Simulation summary

- InGaAs2, recoiling As atom, CuAu-ordered zinc blende structure, bonded to 2 Ga and 2 In, 144-atom cell at 0 K, kicked about 3° off [111], 70° from pointing at a bonded neighbour, on a line that passes 2.2 Å from the As atom 3.3 Å ahead, one trajectory after a recoil of 9.95 eV: RPBE on r²SCAN geometries (remark: not checked against measurements) trajectory maximum of E_pot − E_pot(perfect crystal) 7.40 eV
- WSe2, recoiling Se atom, 2H polytype, bonded to 3 W, 168-atom cell at 0 K, at r2SCAN+rVV10's lattice, kicked about 3° off [11-20], 47° from pointing at a bonded neighbour, on a line that passes 0.2 Å from the Se atom 3.3 Å ahead, one trajectory after a recoil of 29.7 eV: RPBE on r²SCAN geometries (remark: not checked against measurements) trajectory maximum of E_pot − E_pot(perfect crystal) 21.95 eV
- SiC (carborundum) (space group P6_3mc, #186), carbon recoil atom, 4H polytype, on one of the polytype's inequivalent sites, bonded to 4 Si, 192-atom cell at 0 K, kicked about 3° off [0001], 68° from pointing at a bonded neighbour, on a line that passes 0.2 Å from the Si atom 3.1 Å ahead, one trajectory after a recoil of 97.2 eV: r²SCAN molecular dynamics PE at 2.28 fs, referenced to the perfect lattice 4.80 eV, PE at 3.15 fs, referenced to the perfect lattice 7.71 eV, PE at 4.93 fs, referenced to the perfect lattice 21.07 eV, PE at 7.28 fs, referenced to the perfect lattice 66.26 eV, PE at 10.55 fs, referenced to the perfect lattice 24.76 eV, PE at 16.06 fs, referenced to the perfect lattice 27.97 eV
- Si3N4 (trisilicon tetranitride), silicon recoil atom, β-Si3N4 structure, bonded to 4 N, 182-atom cell at 0 K, kicked about 3° off [0001], 31° from pointing at a bonded neighbour, on a line that passes 0.1 Å from the Si atom 2.9 Å ahead, one trajectory after a recoil of 106 eV: PBEsol on r²SCAN geometries (remark: not checked against measurements) trajectory maximum of E_pot − E_pot(perfect crystal) 70.63 eV
- MoS2 (moly disulfide), molybdenum recoil atom, 2H polytype, bonded to 6 S, 150-atom cell at 0 K, at r2SCAN+rVV10's lattice, kicked along [1 -0.71 -0.29 -0.73], 24° from pointing at a bonded neighbour, on a line that passes 1.0 Å from the S atom 2.2 Å ahead, one trajectory after a recoil of 20.6 eV: r²SCAN molecular dynamics PE at 6.56 fs, referenced to the perfect lattice 2.32 eV, PE at 10.36 fs, referenced to the perfect lattice 5.18 eV, PE at 14.65 fs, referenced to the perfect lattice 7.52 eV, PE at 21.36 fs, referenced to the perfect lattice 7.19 eV, PE at 30.19 fs, referenced to the perfect lattice 8.39 eV, PE at 45.55 fs, referenced to the perfect lattice 12.08 eV
- WS2 (tungsten(IV) sulfide), tungsten recoil atom, 2H polytype, bonded to 6 S, 150-atom cell at 0 K, at r2SCAN+rVV10's lattice, kicked about 3° off the line of one of its bonds, away from that neighbour, 42° from pointing at a bonded neighbour, 47° from the c axis, on a line that passes 1.3 Å from the S atom 3.8 Å ahead, one trajectory after a recoil of 20.6 eV: RPBE on r²SCAN geometries (remark: not checked against measurements) trajectory maximum of E_pot − E_pot(perfect crystal) 15.40 eV